DFT results

Crystal, Space group, Case, Functional, Remark, Highest zone-center phonon frequency [cm⁻¹]
WC-type NbN, P-6m2, "+1% strain along the [0001] axis, no transverse cell relaxation", DFT (PBE), without LO-TO splitting, 503